| formula | symmetry | case | method | remark | ¹⁷⁷Hf principal hyperfine coupling constant (smallest in magnitude) [MHz] | intermediate-magnitude principal value of the ¹⁷⁷Hf hyperfine tensor [MHz] | principal component of A(¹⁷⁷Hf) with the largest absolute value [MHz] |
|---|---|---|---|---|---|---|---|
| HfO4Zr | Pc | H interstitial defect next to an Al atom occupying a Zr lattice site, polar orthorhombic phase, Hf and Zr in alternate (001) planes, charge +1, spin 1/2, about C1 symmetry, nucleus: Hf with 7 O at 2.05 to 2.27 Å, 2.11 Å from the atom with the most spin | HSE | a lower, rearranged state exists; the isotropic part lacks core polarization | -13.2 | -13.8 | -14.6 |
| monoclinic HfO2 | P2_1/c | Y atom occupying a Hf lattice site next to a C atom occupying an O lattice site, charge +2, spin 1/2, on the O site with 3 Hf at a mean 2.08 Å, about C1 symmetry, nucleus: Hf with 7 O at 2.09 to 2.20 Å, 2.92 Å from the atom with the most spin | HSE | the isotropic part lacks core polarization | 17.8 | 18.0 | 24.3 |